Q: What does rev-vdW-DF2 give for Ta(CH₃)₃Cl₂* dissociation to Ta(CH₃)₂Cl₂* and CH₃* on the Al-terminated Al₃Ta(110) surface at a precoverage of 17.2 H nm⁻² (1.4 nm² cell) (remark: this method missed its lab check on clean surfaces' barriers; the surface itself rearranges; the layer rearranges into a higher form than its reference, and a lower one may exist; the search may have missed a lower arrangement of the layer; may include a further rebuilding of the surface; only an estimate, as no saddle converged; DFT didn't follow the whole path)?
A: The energy barrier for the surface reaction from the adsorbed initial state is 0.98 eV.

Task: estimate the r²SCAN result for zirconium diffusion via vacancies in RuTi (Pm3̄m) (starting from Zr on Ru's site and a vacancy of Ru, whose lowest pair has Zr moved to Ti's site) (remark: this method missed its lab check; a structure wasn't relaxed in its final electronic state; may not be converged with the cell's size; an upper bound).
Answer: activation energy of diffusion at a fixed vacancy concentration 3.81 eV